Sc4SeS3 [P63/mmc] by r²SCAN -> plasma frequency along the a axis 3.2 eV, Drude plasma energy ħω_p in the c direction 2.2 eV
hexagonal ZrPtGa [P-62c, hexagonal] by PBEsol + SOC -> plasma frequency along the a axis 0.93 eV, Drude plasma energy ħω_p in the c direction 2.4 eV
tetragonal Ta2CrB2 [P4/mbm, tetragonal] by PBEsol + SOC -> plasma frequency along the a axis 2.2 eV, Drude plasma energy ħω_p in the c direction 2.8 eV
Y4Sb3Te [Pmmm] by PBEsol + SOC -> plasma frequency along the a axis 3.6 eV, Drude plasma frequency along b 3.6 eV, Drude plasma energy ħω_p in the c direction 3.5 eV
YNi2P2 [I4/mmm] by r²SCAN -> plasma frequency along the a axis 4.0 eV, Drude plasma energy ħω_p in the c direction 4.6 eV
orthorhombic Ti2GeSi3 [C2221, orthorhombic] by r²SCAN -> plasma frequency along the a axis 5.3 eV, Drude plasma frequency along b 5.2 eV, Drude plasma energy ħω_p in the c direction 4.9 eV
hexagonal W2N [P63/mmc, hexagonal] by r²SCAN -> Drude plasma frequency 5.6 eV, r.m.s. band velocity at the Fermi level 0.52 ×10⁶ m/s, logarithmic average phonon frequency ω_log 20 meV, root-mean-square phonon energy ħω_2 weighted by electron–phonon coupling 29 meV, Eliashberg function moment 2∫ω α²F(ω) dω 500 meV², phonon energy at 50% of the integrated e-ph coupling strength λ 19 meV
hexagonal Y5Si3 [P63/mcm, hexagonal] by r²SCAN -> Drude plasma frequency 1.7 eV, r.m.s. band velocity at the Fermi level 0.23 ×10⁶ m/s, logarithmic average phonon frequency ω_log 13 meV, root-mean-square phonon energy ħω_2 weighted by electron–phonon coupling 19 meV, Eliashberg function moment 2∫ω α²F(ω) dω 110 meV², phonon energy at 50% of the integrated e-ph coupling strength λ 14 meV
tetragonal Sc3NiZn2 [P4/mmm, tetragonal] by r²SCAN -> Drude plasma frequency 4.8 eV, r.m.s. band velocity at the Fermi level 0.48 ×10⁶ m/s, electronic density of states N(E_F) for both spin directions 0.68 per eV per atom, electron–phonon coupling constant λ 0.47, transport electron-phonon coupling constant 0.54, phonon energy at which the cumulative transport electron-phonon coupling reaches half its total 10 meV
tetragonal Sr2Pb3 [P4/mbm, tetragonal] by r²SCAN -> Drude plasma frequency 3.9 eV, r.m.s. band velocity at the Fermi level 0.64 ×10⁶ m/s, electronic density of states N(E_F) for both spin directions 0.49 per eV per atom, electron–phonon coupling constant λ 0.78, transport electron-phonon coupling constant 0.81, phonon energy at which the cumulative transport electron-phonon coupling reaches half its total 4.8 meV
tetragonal CaCu4Al8 [I4/mmm, tetragonal] by r²SCAN -> Drude plasma frequency 4.6 eV, r.m.s. band velocity at the Fermi level 0.77 ×10⁶ m/s, logarithmic average phonon frequency ω_log 24 meV, root-mean-square phonon energy ħω_2 weighted by electron–phonon coupling 28 meV, Eliashberg function moment 2∫ω α²F(ω) dω 160 meV², phonon energy at 50% of the integrated e-ph coupling strength λ 24 meV
tetragonal Pd5HgAs [P4/mmm, tetragonal] by r²SCAN -> Drude plasma frequency 5.1 eV, r.m.s. band velocity at the Fermi level 0.67 ×10⁶ m/s, electronic density of states N(E_F) for both spin directions 0.36 per eV per atom, electron–phonon coupling constant λ 0.20, transport electron-phonon coupling constant 0.21, phonon energy at which the cumulative transport electron-phonon coupling reaches half its total 12 meV
tetragonal TiNb5Ir2 [P-4m2, tetragonal] by PBEsol + SOC -> plasma frequency along the a axis 4.0 eV, Drude plasma energy ħω_p in the c direction 4.1 eV
hexagonal SmMgPd [P-62m, hexagonal] by r²SCAN -> plasma frequency along the a axis 3.0 eV, Drude plasma energy ħω_p in the c direction 3.9 eV
tetragonal Ti2Ag [I4/mmm, tetragonal] by r²SCAN -> plasma frequency along the a axis 3.7 eV, Drude plasma energy ħω_p in the c direction 4.5 eV
L11 PtCu [R-3m, rhombohedral] by PBEsol + SOC -> Drude plasma frequency 6.4 eV, r.m.s. band velocity at the Fermi level 0.71 ×10⁶ m/s, logarithmic average phonon frequency ω_log 16 meV, root-mean-square phonon energy ħω_2 weighted by electron–phonon coupling 17 meV, Eliashberg function moment 2∫ω α²F(ω) dω 45 meV², phonon energy at 50% of the integrated e-ph coupling strength λ 17 meV